First-principles data

With DFT-HSE06, we obtain for an O vacancy with added H near the interface of orthorhombic HfO₂(100) on amorphous SiO₂ (orthorhombic HfO₂ side, distance to interface 1 = 0.3 Å) (remark: one site in one model; the passivant doesn't stay bonded at the defect; its depth differs with its charge; not checked against measurements) a binding energy (positive if bound) relative to interstitial H 6.4 Å into the amorphous SiO2 (Fermi level at the VBM of orthorhombic HfO2) of 1.15 eV and a binding energy (positive if bound) relative to interstitial H 6.4 Å into the amorphous SiO2 (Fermi level at mid-gap of orthorhombic HfO2) of 1.15 eV.